{"formula": "VMo2TaS8", "sg": "#156", "xc": "PBEsol+DMFT", "long-time d-shell moment in the paramagnet (maximum over sites) [μB]": 0.525, "max. d-shell μ_inst [μB]": 1.823, "m*/m_band": 1.301}